Formula, Space group, System, Method, Remark, Result, experiment
NiSO4, Cmcm, -, r²SCAN+U, -, crystallographic density Dx 4.00 g cm⁻³; ΔE vs. competing phases -102 meV atom⁻¹, "density = 4.01 g/cm³ (orthorhombic, 298 K)"
Ni6CuGa, P4/mmm, (111) surface, DFT-r2SCAN, -, γ_surf 2.11 J/m2, -
Fe6SeO12, "R-3, no. 148", -, DFT-r2SCAN, -, maximum local moment m_max 3.78 μ_B; μ0M 0.00 T; FM stabilisation energy against the most favourable competing order -187 meV per magnetic atom, -
BaFeTe3, "Pca21, no. 29", -, DFT-r2SCAN, -, crystallographic density Dx 5.77 g cm⁻³; ΔE vs. competing phases 81 meV atom⁻¹; atomization energy per atom 3.53 eV atom⁻¹; density of states at the Fermi level 0.13 per eV per atom, -
Ca11La3Sm2O14, P4mm, compare: mixture, LDA against the same mixture relaxed again, -, LDA energy relative to the mixture of competing phases 2 meV atom⁻¹, -
VCu3P2, "P4/nmm, no. 129", -, r²SCAN+rVV10, -, total magnetic moment per atom 0.00 μB per atom, -
Cs2LiCl3, "Pnma, no. 62", -, PBE0, the crystal is unstable, width of the electrochemical stability window vs. Li 3.85 V, -
NiSc2O5, "P21/m, no. 11", -, r²SCAN+U, -, total magnetic moment per atom 0.00 μB per atom, -